Calculated properties

| compound | symmetry | system | functional | remark | result | experiment |
|---|---|---|---|---|---|---|
| YRuSn₂ | Cmcm | spin-unpolarized | r2SCAN | - | V/N 21.6 Å^3/atom | - |
| Sb2As2Te3 | R-3m | - | r2SCAN+D4 | - | net magnetization 0.00 μB per atom | - |
| NaLiMg₃S₄ | P3m1 | - | AFQMC on cohesion (against r2SCAN+rVV10) | - | AFQMC correction to the cohesive energy -0.07 eV atom⁻¹ | - |
| GdBrCl(101̄3) surface | P6₃mc | - | r2SCAN+rVV10 | may be polar | E_surf 0.55 J/m^2 | - |
| Zn2SiO4 | Fddd | - | r2SCAN | - | ρ 4.99 g cm⁻³; ΔE vs. competing phases 94 meV atom⁻¹; cohesive energy 4.88 eV atom⁻¹ | Zn2SiO4 (willemite, R-3): density = 4 g/cm³ (specific gravity) |
| La2Ni2Se5 | P21/c | - | r2SCAN+rVV10 | - | calculated energy gap 0.08 eV | - |
| MoB₂O₆ | P1 | - | r2SCAN | - | enthalpy of formation -2.28 eV atom⁻¹ | - |
| SrMnGeO5 | Cmce | - | r2SCAN+U | - | net magnetization 0.00 μB per atom | - |
| AcRhS₃ | Pnma | - | r2SCAN+rVV10 | - | net magnetization 0.00 μB per atom | - |
| GaTi₂SiN₅ | P2/c | - | r2SCAN | - | V/N 10.3 Å^3/atom | - |
| NaFeO3 | R-3 | - | r2SCAN | - | V/N 10.9 Å^3/atom | - |
| Sc₄As₃ | I4/mmm | - | r2SCAN+rVV10 | - | enthalpy of formation -1.38 eV atom⁻¹ | - |